Formula & Symmetry & System & Functional & Remark & Result \\
\hline
TaMo$_{10}$ & C2/m, monoclinic & - & PBEsol+DMFT & - & long-time d-shell moment in the paramagnet (maximum over sites) 0.069 μ_B; maximum equal-time d-shell moment 1.753 μ_B; quasiparticle mass enhancement 1/Z 1.093 \\
Pb6S5Te & P2/m & (110) surface, 11.0 Å film & DFT-PBEsol & - & γ$_{surf}$ 0.4 J m-2 \\
MgTiAuAg & F$\bar{4}$3m, cubic & (110)-oriented surface, 11.4 Å film & GAM & - & workfunction 3.9 eV \\
Pd$_7$Cu$_4$Ga & P$\bar{3}$m1, trigonal & (10$\bar{1}$0)-oriented surface, 7.3 Å film & GAM & doubtful & near-Fermi-level density of states (DOS, window half-width ≈ 0.2 eV) 0.427 states/eV per atom \\
Cr$_2$AgS$_4$ & C2/m, monoclinic & (001)-oriented surface, 15.8 Å film & HSE12 & - & calculated energy gap 0.0 eV \\
MnPd$_4$Cu$_4$ & I4/mmm, tetragonal & - & MACE-MPA-0 (machine-learned potential) & - & average volume per atom 14 Å^3/atom \\
Sc$_2$HfIn$_3$ & P4/mmm, tetragonal & (101)-oriented surface, 6.1 Å film & HSE12s & - & near-Fermi-level density of states (DOS, window half-width ≈ 0.2 eV) 0.608 states/eV per atom \\
ScSe2 & C2/m & (001) surface, 20.9 Å film & DFT-r2SCAN & - & γ$_{surf}$ 0.4 J m-2 \\
In$_2$Ga$_3$P$_5$ & I$\bar{4}$m2, tetragonal & neutral Ga vacancy defect (v$_\text{Ga}$) (site 2 of 2), 30-atom cell & DFT-r2SCAN & - & mean outward relaxation of the nearest neighbours around the defect 0.018 Å; greatest distance moved by any host atom 0.060 Å \\
TiAl$_2$ & I4$_1$/amd, tetragonal & vanadium on the Ti site, 1 in 8 & PET-OMat-S (machine-learned potential) & - & substitution energy E$_{sub}$ 0.7 eV \\
GeSi3C3Sn & Amm2 & (010) surface, 10.3 Å film & r2SCAN+SOC & - & workfunction 4.9 eV \\
BaSnBi$_2$ & - & (001) slab, about 9 Å thick (on the ordered crystal's own axes), with Sb for the outermost Bi & PBEsol+D3(BJ) & - & workfunction 3.7 eV \\
SnTeS4 & Pmn21 & Ga substituting for Te, 1 in 4 & rVV10 & doubtful: the moment doesn't fit the electron count, so bands are partly filled on this k-mesh & total magnetization of the cell 0.503 μ_B; largest local magnetic moment (spin contribution) 0.054 μ_B \\
Tl4ZrTe4 & C2/m & (110) surface, 8.1 Å film & HISS+SOC & - & calculated energy gap 1.5 eV \\
Na$_3$Ag$_3$Mn$_3$Te$_5$S & P3, trigonal & far pair & LDA+U & not the ground state & total magnetization of the cell 30 μ_B; largest local magnetic moment (spin contribution) 4.507 μ_B \\
Cd$_3$Zn$_2$Se$_2$Te$_3$ & R3m, rhombohedral & (11$\bar{2}$0)-oriented surface, 4.4 Å film & HISS & - & IP 6.3 eV \\